First-principles data

Q: What does SevenNet-l3i5 (machine-learned potential) give for TiCo2Ga (space group Fm-3m) (+4.5% biaxial strain in the (001) plane, other dimensions held)?
A: The wavenumber of the lowest-lying optical phonon at the Brillouin zone centre (negative if imaginary) is 91.43 cm⁻¹.